Calculated properties

formula & symmetry & theory & result \\
\hline
Sr₂YRhO₆ & #14 & DFT-r2SCAN & plasma frequency 1.56 eV; rms Fermi velocity 1.84 ×10⁵ m/s; resistivity times mean free path 40.7 ×10⁻¹⁶ Ω m²; lowest plasma frequency 1.43 eV; highest plasma frequency 1.68 eV; resistivity times mean free path along best axis 36.4 ×10⁻¹⁶ Ω m² \\
Ta2Rh5Al & Pbam & DFT-r2SCAN & plasma frequency 1.80 eV; rms Fermi velocity 3.74 ×10⁵ m/s; resistivity times mean free path 60.0 ×10⁻¹⁶ Ω m²; lowest plasma frequency 1.58 eV; highest plasma frequency 2.06 eV; resistivity times mean free path along best axis 43.7 ×10⁻¹⁶ Ω m² \\
MgAgZnGa₂ & #63 & DFT-r2SCAN & plasma frequency 6.67 eV; rms Fermi velocity 10.4 ×10⁵ m/s; resistivity times mean free path 12.4 ×10⁻¹⁶ Ω m²; lowest plasma frequency 5.58 eV; highest plasma frequency 7.55 eV; resistivity times mean free path along best axis 10.3 ×10⁻¹⁶ Ω m² \\
HfTiPd₄Al₂ & #187 & DFT-r2SCAN & plasma frequency 4.06 eV; rms Fermi velocity 3.87 ×10⁵ m/s; resistivity times mean free path 12.6 ×10⁻¹⁶ Ω m²; lowest plasma frequency 3.17 eV; highest plasma frequency 4.44 eV; resistivity times mean free path along best axis 10.7 ×10⁻¹⁶ Ω m² \\
ScRh₆Ir & #225 & DFT-r2SCAN & plasma frequency 7.07 eV; rms Fermi velocity 5.78 ×10⁵ m/s; resistivity times mean free path 6.08 ×10⁻¹⁶ Ω m² \\
Pd7Ga & Fm-3m & DFT-r2SCAN & plasma frequency 4.33 eV; rms Fermi velocity 2.73 ×10⁵ m/s; resistivity times mean free path 8.49 ×10⁻¹⁶ Ω m² \\
Ba₂MgAu₃Ge₄ & #115 & DFT-r2SCAN & plasma frequency 3.92 eV; rms Fermi velocity 5.97 ×10⁵ m/s; resistivity times mean free path 20.7 ×10⁻¹⁶ Ω m²; lowest plasma frequency 2.59 eV; highest plasma frequency 4.44 eV; resistivity times mean free path along best axis 16.3 ×10⁻¹⁶ Ω m² \\
La₈Zn₂Sn & #12 & DFT-r2SCAN & plasma frequency 2.43 eV; rms Fermi velocity 2.77 ×10⁵ m/s; resistivity times mean free path 24.5 ×10⁻¹⁶ Ω m²; lowest plasma frequency 2.01 eV; highest plasma frequency 2.74 eV; resistivity times mean free path along best axis 18.9 ×10⁻¹⁶ Ω m² \\
La₈Rh₅Cu & #82 & DFT-r2SCAN & plasma frequency 1.44 eV; rms Fermi velocity 3.13 ×10⁵ m/s; resistivity times mean free path 83.8 ×10⁻¹⁶ Ω m²; lowest plasma frequency 1.30 eV; highest plasma frequency 1.51 eV; resistivity times mean free path along best axis 78.5 ×10⁻¹⁶ Ω m² \\
Sr₃MgAl₈ & #160 & DFT-r2SCAN & plasma frequency 5.03 eV; rms Fermi velocity 6.82 ×10⁵ m/s; resistivity times mean free path 13.7 ×10⁻¹⁶ Ω m²; lowest plasma frequency 4.63 eV; highest plasma frequency 5.22 eV; resistivity times mean free path along best axis 12.7 ×10⁻¹⁶ Ω m² \\
HfZrIn & I4mm & DFT-r2SCAN & plasma frequency 3.77 eV; rms Fermi velocity 5.26 ×10⁵ m/s; resistivity times mean free path 19.1 ×10⁻¹⁶ Ω m²; lowest plasma frequency 1.56 eV; highest plasma frequency 4.48 eV; resistivity times mean free path along best axis 13.5 ×10⁻¹⁶ Ω m² \\
La₂Ta₃Ge₄ & #14 & DFT-r2SCAN & plasma frequency 2.24 eV; rms Fermi velocity 2.59 ×10⁵ m/s; resistivity times mean free path 27.6 ×10⁻¹⁶ Ω m²; lowest plasma frequency 1.96 eV; highest plasma frequency 2.45 eV; resistivity times mean free path along best axis 21.8 ×10⁻¹⁶ Ω m² \\
TiPd₂Au₂ & #12 & DFT-r2SCAN & plasma frequency 3.93 eV; rms Fermi velocity 4.25 ×10⁵ m/s; resistivity times mean free path 14.1 ×10⁻¹⁶ Ω m²; lowest plasma frequency 3.70 eV; highest plasma frequency 4.28 eV; resistivity times mean free path along best axis 11.1 ×10⁻¹⁶ Ω m² \\
Nb2Ga & P42/mnm & DFT-r2SCAN & plasma frequency 2.21 eV; rms Fermi velocity 2.18 ×10⁵ m/s; resistivity times mean free path 24.8 ×10⁻¹⁶ Ω m²; lowest plasma frequency 2.17 eV; highest plasma frequency 2.28 eV; resistivity times mean free path along best axis 24.7 ×10⁻¹⁶ Ω m² \\
Sr2PtCu & R3m & r²SCAN+rVV10 & plasma frequency 4.09 eV; rms Fermi velocity 5.46 ×10⁵ m/s; resistivity times mean free path 16.8 ×10⁻¹⁶ Ω m²; lowest plasma frequency 3.81 eV; highest plasma frequency 4.23 eV; resistivity times mean free path along best axis 15.4 ×10⁻¹⁶ Ω m² \\
MoMnGaC & #186 & DFT-r2SCAN & plasma frequency 2.97 eV; rms Fermi velocity 3.07 ×10⁵ m/s; resistivity times mean free path 19.5 ×10⁻¹⁶ Ω m²; lowest plasma frequency 2.27 eV; highest plasma frequency 3.26 eV; resistivity times mean free path along best axis 16.8 ×10⁻¹⁶ Ω m² \\
Y2Ir5Zn5 & Pmmm & DFT-r2SCAN & plasma frequency 4.36 eV; rms Fermi velocity 4.63 ×10⁵ m/s; resistivity times mean free path 13.5 ×10⁻¹⁶ Ω m²; lowest plasma frequency 2.75 eV; highest plasma frequency 6.08 eV; resistivity times mean free path along best axis 7.65 ×10⁻¹⁶ Ω m² \\
U3Ni3Sn4 & I-43d & DFT-r2SCAN & plasma frequency 1.25 eV; rms Fermi velocity 1.15 ×10⁵ m/s; resistivity times mean free path 39.2 ×10⁻¹⁶ Ω m² \\
La₃RhAg & #2 & DFT-r2SCAN & plasma frequency 2.41 eV; rms Fermi velocity 2.63 ×10⁵ m/s; resistivity times mean free path 23.6 ×10⁻¹⁶ Ω m²; lowest plasma frequency 2.20 eV; highest plasma frequency 2.60 eV; resistivity times mean free path along best axis 21.1 ×10⁻¹⁶ Ω m² \\
MnFeAs₄ & #10 & DFT-r2SCAN & plasma frequency 1.01 eV; rms Fermi velocity 2.67 ×10⁵ m/s; resistivity times mean free path 143 ×10⁻¹⁶ Ω m²; lowest plasma frequency 0.43 eV; highest plasma frequency 1.52 eV; resistivity times mean free path along best axis 68.2 ×10⁻¹⁶ Ω m² \\
Zr₆SiBi₂ & #189 & DFT-r2SCAN & plasma frequency 1.80 eV; rms Fermi velocity 3.02 ×10⁵ m/s; resistivity times mean free path 48.1 ×10⁻¹⁶ Ω m²; lowest plasma frequency 1.78 eV; highest plasma frequency 1.85 eV; resistivity times mean free path along best axis 44.4 ×10⁻¹⁶ Ω m² \\
RbAg₅F₈ & #12 & DFT-r2SCAN & plasma frequency 0.61 eV; rms Fermi velocity 0.73 ×10⁵ m/s; resistivity times mean free path 117 ×10⁻¹⁶ Ω m²; lowest plasma frequency 0.10 eV; highest plasma frequency 1.01 eV; resistivity times mean free path along best axis 43.7 ×10⁻¹⁶ Ω m² \\
BaPd6Ga4 & P-6m2 & DFT-r2SCAN & plasma frequency 3.65 eV; rms Fermi velocity 4.61 ×10⁵ m/s; resistivity times mean free path 19.0 ×10⁻¹⁶ Ω m²; lowest plasma frequency 3.57 eV; highest plasma frequency 3.81 eV; resistivity times mean free path along best axis 16.2 ×10⁻¹⁶ Ω m² \\
PtGe₂ & #14 & DFT-r2SCAN & plasma frequency 4.87 eV; rms Fermi velocity 6.51 ×10⁵ m/s; resistivity times mean free path 14.5 ×10⁻¹⁶ Ω m²; lowest plasma frequency 4.12 eV; highest plasma frequency 5.63 eV; resistivity times mean free path along best axis 11.6 ×10⁻¹⁶ Ω m² \\